First-principles data

compound	space group	system	functional	remark	result	measured
hexagonal tantalum manganese gallium carbide TaMnGaC	P-6m2	-	PET-OMat-S (machine-learned potential)	-	bulk modulus 159 GPa	-
rhombohedral ruthenium gold fluoride RuAuF6	R-3m	-	SevenNet-0 (machine-learned potential)	doubtful: the cell is unstable against strain in DFT	elastic constant C11 -34.66 GPa; elastic constant C12 187.0 GPa; elastic constant C13 58.63 GPa; elastic constant C33 95.82 GPa; elastic constant C44 -5.49 GPa	-
W2Co3Cu	R-3m	-	LAK	-	density of states within about 0.2 eV of the Fermi level 0.666 states/eV per atom; spin polarisation near the Fermi level -46.35 %; largest spin moment on one atom 2.047 μB	-
rhombohedral titanium niobium chromium nitride TiNb2CrN4	R3m	-	PET-OMat-S (machine-learned potential)	-	energy of formation -1.01 eV per atom	-
tetragonal La8As4Sb3P	I4/mmm	-	HSE06	-	theoretical band gap 0.00 eV	-
ZrTiPd2Si2	P-4m2	-	vdW-DF-cx	doubtful	mean electron mass 0.80 electron masses	-
trigonal ZnSbAs	P3m1	with the lattice vectors of HgSbAs	r2SCAN	-	density of states within about 0.2 eV of the Fermi level 0.337 states/eV per atom	-
tetragonal chromium zirconium niobium nitride CrZr2NbN4	I-4m2	-	PBEsol	-	theoretical band gap 0.00 eV	-
SrSb2O4	R-3m	-	PET-MAD-S 1.6+D3(BJ) (machine-learned potential)	doubtful: the cell is unstable against strain in DFT	elastic constant C11 97.12 GPa; elastic constant C12 106.7 GPa; elastic constant C13 16.20 GPa; elastic constant C33 54.08 GPa; elastic constant C44 -6.76 GPa	-
rhombohedral CoAu2AgIn2 intermetallic	R3m	with the lattice vectors of PdAu2AgIn2	BLYP	-	net moment 0.26 μB per atom	-
rhombohedral AlB6P7	R3	-	HSE06	-	volume 12.6 Å³ per atom	-
rhombohedral francium cesium silver antimonide FrCs2Ag3Sb2	R-3m	-	r2SCAN	-	volume 38.1 Å³ per atom	-
Mn4N	Pm-3m	+1.6% uniaxial strain along [111]	PBEsol	doubtful	lattice constant a 3.699 Å; density 7.673 g/cm³; mean distance to the nearest neighbour 1.999 Å; shortest distance from Mn to its first shell of neighbours 1.849 Å; longest distance from Mn to its first shell of neighbours 2.633 Å; mean transverse strain -0.416 %	unstrained Mn4N (Fe4N type, Pm-3m): a = 3.868 Å (N-rich limit of homogeneity range); unstrained Mn4N (Pm-3m): density = 6.76 g/cm³ (X-ray)
rhombohedral iron rhodium silicide FeRh4Si2	R-3m	-	PBEsol+SOC	-	theoretical band gap 0.00 eV	-
double perovskite Ba2MnWO6	Fm-3m	-	HSEsol	not the ground state	net moment 0.50 μB per atom	-
Cr6FeCoB4	Amm2	-1.6% biaxial strain in the (001) plane	r2SCAN	-	longest distance from B to its first shell of neighbours 2.195 Å; strain normal to the (001) plane 1.099 %	-